r2SCAN+rVV10 run on Rb2CeAg2S4 in C2/m finished: calculated band gap = 0.56 eV
HSE06 run on Sc3AsSe2 in Immm finished: calculated band gap = 0.00 eV
HSE06 run on TlRe₃S₄Cl₂ in P-1, triclinic finished: calculated band gap = 2.47 eV
HSE06 run on LiTlTeSe₃ in Cmcm, orthorhombic finished: calculated band gap = 0.00 eV
HSE06 run on LaPd₂SnSb (lanthanum palladium tin antimonide) in P4/nmm, tetragonal finished: calculated band gap = 0.00 eV
r²SCAN run on KRhBeH₆ (potassium rhodium beryllium hydride) in P312, trigonal finished: calculated band gap = 1.98 eV
r²SCAN run on Y₃RuGe₂ (yttrium ruthenium germanide) in Pnma, orthorhombic finished: calculated band gap = 0.00 eV
r²SCAN run on Rb₂LaReN₄ (rubidium lanthanum rhenium nitride) in I-4, tetragonal finished: calculated band gap = 2.24 eV
HSE06 run on Cs2CdCrS4 in Fddd finished: calculated band gap = 2.38 eV
HSE06 run on half-Heusler LiMgBi finished: calculated band gap = 1.12 eV [measured: band gap 0.4 eV (antifluorite type)]
r²SCAN run on Ca₂Fe₂Ge₂C in C2/m, monoclinic finished: calculated band gap = 0.00 eV
HSE06 run on CsNaAsCl₆ in P312, trigonal finished: calculated band gap = 1.02 eV